First-principles data

Within PET-OMAD-S (machine-learned potential), the (100) surface of Rh3In [Pmmn] (6.8 Å film) is found to have a surface energy σ of 1.57 J/m2. the orthorhombic Nb5Bi (100) surface [Cmmm] (4.6 Å film) was studied in rMS-RPBEl (remark: doubtful: it includes the strain energy of another functional's geometry), where its surface energy σ equals 1.70 J/m2.